DFT results

* a-SiBCN (8 at.% H, Si28B24N54C8H10 supercell), reaction B-N + HF → B-F + H-N of one molecule with one B-N bond, at one 1.45 Å bond picked for a low transition state and for a low product, with the attacked B bonded to 3 N, and the leaving N to 1 H and 2 B at angles of 104° and 118° to the bond, with the molecule beside it, before it reacts: r2SCAN+rVV10 (remark: the glass is a bond-switching model) net atomic charge on the attacked B (Bader) 2.29 e, q_Bader(leaving N) -1.99 e, AIM charge on the fluorine atom from the reactant molecule -0.80 e, atoms-in-molecules (AIM) net charge of the transferred hydrogen 0.73 e
* B- and P-doped silica glass with B:P:Si = 3:2:14 (simulated as Si28B6P4O75), reaction B-O + H2O → B-OH + H-O of one molecule with one B-O bond, at one 1.37 Å bond picked as typical, with the attacked B bonded to 3 O, and the leaving O to 1 B and 1 Si at an angle of 138° to the bond, with the molecule beside it, before it reacts: r2SCAN+rVV10 (remark: the glass is a bond-switching model) net atomic charge on the attacked B (Bader) 2.44 e, q_Bader(leaving O) -1.64 e, AIM charge on the oxygen atom from the reactant molecule -1.26 e, atoms-in-molecules (AIM) net charge of the transferred hydrogen 0.63 e